DFT results

- CrAgAu6 (P4/mmm, No. 123): r2SCAN volume-normalized absorption cross section of a small nanosphere in water (400–700 nm) 26 μm²/μm³, volume-normalized absorption cross section of a small nanosphere in water (700–1350 nm) 2.9 μm²/μm³
- Sr3Mn2IrO9 (P-3m1): r2SCAN+U volume-normalized absorption cross section of a small nanosphere in water (400–700 nm) 25 μm²/μm³, volume-normalized absorption cross section of a small nanosphere in water (700–1350 nm) 7.3 μm²/μm³
- Mg3Rh2Ag2 (Cmmm, No. 65): r2SCAN volume-normalized absorption cross section of a small nanosphere in water (400–700 nm) 24 μm²/μm³, volume-normalized absorption cross section of a small nanosphere in water (700–1350 nm) 4.6 μm²/μm³
- ThRu2Si2 (I4/mmm): r2SCAN volume-normalized absorption cross section of a small nanosphere in water (400–700 nm) 13 μm²/μm³, volume-normalized absorption cross section of a small nanosphere in water (700–1350 nm) 7.4 μm²/μm³
- La7Y (Fm-3m, No. 225): r2SCAN volume-normalized absorption cross section of a small nanosphere in water (400–700 nm) 14 μm²/μm³, volume-normalized absorption cross section of a small nanosphere in water (700–1350 nm) 3.3 μm²/μm³
- Sc2IrAgGa4 (Amm2, No. 38): r2SCAN volume-normalized absorption cross section of a small nanosphere in water (400–700 nm) 14 μm²/μm³, volume-normalized absorption cross section of a small nanosphere in water (700–1350 nm) 5.3 μm²/μm³
- CaIr3Sn2 (P6/mmm, No. 191): r2SCAN volume-normalized absorption cross section of a small nanosphere in water (400–700 nm) 23 μm²/μm³, volume-normalized absorption cross section of a small nanosphere in water (700–1350 nm) 4.8 μm²/μm³
- Rh4InBi12 (Im-3, No. 204): r2SCAN+rVV10 volume-normalized absorption cross section of a small nanosphere in water (400–700 nm) 11 μm²/μm³, volume-normalized absorption cross section of a small nanosphere in water (700–1350 nm) 2.9 μm²/μm³
- ScHfPdCu (F-43m, No. 216): r2SCAN volume-normalized absorption cross section of a small nanosphere in water (400–700 nm) 27 μm²/μm³, volume-normalized absorption cross section of a small nanosphere in water (700–1350 nm) 7.3 μm²/μm³
- Tm4Zn5Ge6 (Cmc2_1, No. 36): r2SCAN volume-normalized absorption cross section of a small nanosphere in water (400–700 nm) 9.1 μm²/μm³, volume-normalized absorption cross section of a small nanosphere in water (700–1350 nm) 3.6 μm²/μm³
- Ag3Au8Al2 (P2/m): r2SCAN volume-normalized absorption cross section of a small nanosphere in water (400–700 nm) 26 μm²/μm³, volume-normalized absorption cross section of a small nanosphere in water (700–1350 nm) 2.0 μm²/μm³
- La2Rh4Ga3Sn (P-4m2, No. 115): r2SCAN volume-normalized absorption cross section of a small nanosphere in water (400–700 nm) 18 μm²/μm³, volume-normalized absorption cross section of a small nanosphere in water (700–1350 nm) 5.4 μm²/μm³
- Sr2ScO4 (I4/mmm, No. 139): r2SCAN volume-normalized absorption cross section of a small nanosphere in water (400–700 nm) 6.0 μm²/μm³, volume-normalized absorption cross section of a small nanosphere in water (700–1350 nm) 17 μm²/μm³
- TiPdCu2 (Pmmn, No. 59): r2SCAN volume-normalized absorption cross section of a small nanosphere in water (400–700 nm) 12 μm²/μm³, volume-normalized absorption cross section of a small nanosphere in water (700–1350 nm) 4.1 μm²/μm³
- Zr6NbIr5 (Cmmm, No. 65): r2SCAN volume-normalized absorption cross section of a small nanosphere in water (400–700 nm) 14 μm²/μm³, volume-normalized absorption cross section of a small nanosphere in water (700–1350 nm) 4.0 μm²/μm³
- AgZn2Al (R-3m): r2SCAN volume-normalized absorption cross section of a small nanosphere in water (400–700 nm) 6.4 μm²/μm³, volume-normalized absorption cross section of a small nanosphere in water (700–1350 nm) 1.9 μm²/μm³